First-principles data

Within r2SCAN, BaCa₃Mg (Pm3̄m, cubic) is found to have a saturation magnetisation μ_0M_s of 0.030 T and a spin polarization P at the Fermi energy of -42 %.

Within r2SCAN, the 121Sb Mössbauer spectrum of ScTaCo2Sb2 (Pmn21) is found to have an average isomer shift relative to InSb of 2.96 mm/s.

RhPt₂Zn₆ (C2/m, monoclinic) was studied in r2SCAN, where its single-crystal elastic constant C44 equals 68.7 GPa, its single-crystal elastic constant C55 equals 45.4 GPa, its single-crystal elastic constant C66 equals 84.7 GPa, its single-crystal elastic constant C15 equals 29.0 GPa, its single-crystal elastic constant C25 equals -13.2 GPa and its single-crystal elastic constant C35 equals -10.5 GPa.

Within r2SCAN, LiAgPuO₄ (Imma, orthorhombic) is found to have an energy above the hull (EAH) of 34 meV/atom, a crystal binding energy relative to isolated atoms of 4.77 eV/atom, a ρ_calc of 7.40 g/cc and a ΔE_f with SOC of -2.109 eV/atom.

Ti₂Rh₃Ir₃ (Pmmm, orthorhombic) was studied in r2SCAN, where its n(Ti 3d) per atom summed over filled states equals 2.8, its band center ε_3d − E_F of occupied Ti states equals -2.47 eV, its n(Rh 4d) per atom summed over filled states equals 8.2, its band center ε_4d − E_F of occupied Rh states equals -2.92 eV, its n(Ir 5d) per atom summed over filled states equals 7.9 and its band center ε_5d − E_F of occupied Ir states equals -3.20 eV.

K₂SrCeTe₄ (P2/m, monoclinic) was studied in r2SCAN+rVV10 shifted to the HSE06 gap, where its n(589 nm) nearly ⊥ bc equals 2.93, its refractive index n for 589 nm light polarised at 8° to the c axis equals 2.91 and its refractive index along the b axis at 589 nm equals 3.26.

Within r2SCAN, Ba2CrNbS6 (C2/m) is found to have a m_e* along b of 0.35 m_e, an electron effective mass at 7° from c* of 4.2 m_e and a m_e* (7° from [100]) of 14 m_e.

Ag₂MnF₆ (P3̄, trigonal) was studied in r2SCAN+U, where its ρ_calc equals 5.44 g/cc.